First-principles data

Crystal, Space group, Case, Functional, Remark, Result
ordered HfAs0.5P0.5, R-3m, "tantalum substituting for hafnium (Ta_{Hf}), 1 of 32 replaced", r²SCAN, -, lattice constant a 3.738 Å; lattice constant c 18.55 Å; mean distance from the doped site to its 6 nearest neighbours 2.636 Å; change in volume per atom -0.312 %
MgAgInSe3, Cm, -, r²SCAN, -, lattice constant a 14.12 Å; lattice constant b 4.251 Å; lattice constant c 6.069 Å; density 4.879 g/cm³; mean distance to the nearest neighbour 2.573 Å; β of the conventional cell 115.2 °
Ag6Cu, R-3, -, vdW-DF2, -, density of states within about 0.2 eV of the Fermi level 0.257 states/eV per atom
Cd4HgSe2Te3, Cm, "bismuth substituting for tellurium (Bi_{Te}) (site 2 of 3), 1 of 9 replaced", r²SCAN, "doubtful: the moment doesn't fit the electron count, so bands are partly filled on this k-mesh", net spin moment of the cell 0.556 μB; largest spin moment on one atom 0.111 μB
Rb5AuO2Te, P4/mmm, -, r2SCANh, -, volume 33.7 Å³ per atom
Ag4Sn, I4/m, "(101) facet, film 10.6 angstroms in thickness", LDA, doubtful: it includes the strain energy of another functional's geometry, surface energy 1.07 J/m²
RuPdGeSi, Pmn21, -, GGA-PBEsol, -, theoretical gap between filled and empty levels 0.000 eV
IrCo3Te8, C2/m, "sheet, 1 layer", MS-PBEl, -, density of states within about 0.2 eV of the Fermi level 0.441 states/eV per atom
Pb7Se6Te, R-3m, "neutral selenium antisite on the lead site (Se_{Pb}) (site 3 of 4), 42-atom simulation cell", LDA, "doubtful: the moment doesn't fit the electron count, so bands are partly filled on this k-mesh", net spin moment of the cell 1.262 μB; largest spin moment on one atom 0.507 μB
PdAu2Sn6, C2/m, "(100) facet, film 5.0 angstroms in thickness", r²SCAN, -, surface energy 0.64 J/m²
W6Mo, I4/mmm, -, MS-PBEl, -, density of states within about 0.2 eV of the Fermi level 0.484 states/eV per atom
Ti6CuAl, P-6m2, -, v2-sregTM, -, density of states within about 0.4 eV of the Fermi level 1.283 states/eV per atom
Mg2RuGa3, R-3m, "neutral Ga-on-Ru antisite, 24-atom cell, from the pure elements", SevenNet-0 (machine-learned potential), -, formation energy 1.83 eV
SrPd4Bi2, -, "slab model of the (001) surface, ~11 Å thick, indexed on the ordered crystal's axes", GGA-PBEsol, -, lattice constant a 11.56 Å; lattice constant b 11.56 Å; mean distance to the nearest neighbour 2.782 Å; height between the outermost atoms 9.069 Å
zircon gadolinium orthovanadate, -, "chlorine substituting for oxygen (Cl_{O}), 1 of 24 replaced", GGA-PBEsol, -, lattice constant a 7.241 Å; lattice constant c 6.355 Å; mean distance from the doped site to its nearest neighbour 2.181 Å; change in volume per atom 2.512 %
Sn5Te6, C2/m, "(110) surface, 6.2 Å film", GGA-PBEsol, -, work function 4.53 eV
ordered Zr2Al0.25In0.75, Imm2, -, r²SCAN, -, bulk modulus 105 GPa
Ge2SeO3, P21, -, LAK, doubtful: it includes the strain energy of another functional's geometry, energy of mixing from GeO2 and GeSe2 in the P41212 structure 37.63 meV/atom
PdCuAsO, P4/nmm, "(100) facet, film 7.8 angstroms in thickness", r²SCAN, -, surface energy 0.64 J/m²
Sr4Ca3Au2, C2/m, -, r²SCAN, -, lattice constant a 18.58 Å; lattice constant b 4.188 Å; lattice constant c 10.17 Å
IrCo2NiGa4, R-3m, "(11-20) facet, film 4.1 angstroms in thickness", HISS, -, density of states within about 0.2 eV of the Fermi level 0.280 states/eV per atom; largest spin moment on one atom 1.904 μB
ordered ScP0.2As0.8, Immm, -, PET-OMat-S (machine-learned potential), -, volume 20.3 Å³ per atom
Cs2KInCl6, Fm-3m, "lead substituting for indium (Pb_{In}), 1 of 4 replaced", r2SCAN+rVV10, -, net spin moment of the cell 1 μB; largest spin moment on one atom 0.241 μB
Ti2Fe3Pt4, C2/m, -, GGA-PBEsol, -, lattice constant a 8.517 Å; lattice constant b 3.807 Å; lattice constant c 8.050 Å; density 13.96 g/cm³; mean distance to the nearest neighbour 2.649 Å; β of the conventional cell 107.9 °
ordered Ta1.5Nb0.5Mo, P4/mmm, -, vdW-DF-cx, -, density of states within about 0.2 eV of the Fermi level 0.946 states/eV per atom
K3ReH6, Fm-3m, -, r²SCAN, -, volume 15.5 Å³ per atom
Sr5N2S2, C2/m, "(010) facet, film 9.7 angstroms in thickness", r²SCAN, -, ionization potential 3.05 eV
Cr3Co, Cmcm, "(001) facet, film 6.0 angstroms in thickness", r²SCAN, doubtful, work function 4.75 eV
MnBr2, P63mc, "sheet, 2 layers", LDA, -, ionization potential 5.99 eV
La2BiTe, R-3m, "(11-20) facet, film 9.2 angstroms in thickness", MACE-MPA-0 (machine-learned potential), -, surface energy 0.70 J/m²
Mg3Zn8Sn, P3m1, "neutral hydrogen at an interstitial site (H_{i}), 36-atom host supercell, chemical potentials taken from the elemental phases", LDA, doubtful: it includes the strain energy of another functional's geometry, formation energy 0.36 eV
Tl4C2Se5S, P1, -, GGA-PBEsol, -, volume 25.3 Å³ per atom